With PBEsol, we obtain for Sc4Al2CN (P-3m1) (on the lattice of Sc4Ga2CN) a density of states within about 0.2 eV of the Fermi level of 0.619 states/eV per atom.

Calculations on AuBa₂ (P3̄m1, #164) with PBEsol yield a density of states within about 0.2 eV of the Fermi level of 0.776 states/eV per atom, a mean Fermi velocity of 4.421 10⁵ m/s, a shear modulus (Hill average) of 6.19 GPa, a Young's modulus (Hill average) of 16.07 GPa, an elastic constant C11 of 28.15 GPa and an elastic constant C12 of 9.69 GPa.

With PBEsol, we obtain for Cd2HfZn3 (P4/mmm) a density of states within about 0.2 eV of the Fermi level of 0.302 states/eV per atom, a shear modulus (Hill average) of 34.51 GPa, a Young's modulus (Hill average) of 91.55 GPa, an elastic constant C11 of 116.1 GPa, an elastic constant C12 of 81.25 GPa and an elastic constant C13 of 74.56 GPa.

With PBEsol, we obtain for Al₃Rh₂Ir (Cmmm, #65) a density of states within about 0.2 eV of the Fermi level of 0.324 states/eV per atom, a shear modulus (Hill average) of 111.7 GPa, a Young's modulus (Hill average) of 287.4 GPa, a Drude plasma energy (mean over directions) of 4.590 eV, a resistivity times mean free path, ρλ (mean over directions) of 18.92 10⁻¹⁶ Ω m² and a Poisson's ratio (Hill average) of 0.286.

Calculations on ErAuCu4 (F-43m) with WC yield a density of states within about 0.2 eV of the Fermi level of 3.211 states/eV per atom, a spin polarisation near the Fermi level of -81.08 % and a largest spin moment on one atom of 2.541 μB.

Calculations on AuNb₂C (R3̄m, #166) (ε_biax = +0.5% in the (101̄0) plane) with HSE06 yield a density of states within about 0.2 eV of the Fermi level of 0.404 states/eV per atom, a mean Fermi velocity of 5.901 10⁵ m/s, an energy relative to the unstrained cell of 0.891 meV/atom and a mean in-plane stress, positive in tension of 1.938 GPa.

With PBEsol, we obtain for SnCo₂Y (I4/mmm, #139) (at the lattice parameters of YRh₂Sn) a density of states within about 0.2 eV of the Fermi level of 0.849 states/eV per atom, a mean Fermi velocity of 2.263 10⁵ m/s, a spin polarisation near the Fermi level of 15.00 % and a largest spin moment on one atom of 0.682 μB.

Calculations on Ni₂FeMgC (P4/mmm, #123) with PBEsol+SOC yield a density of states within about 0.2 eV of the Fermi level of 0.512 states/eV per atom, a largest spin moment on one atom of 0.382 μB and a largest orbital moment on one atom, in size of 0.037 μB.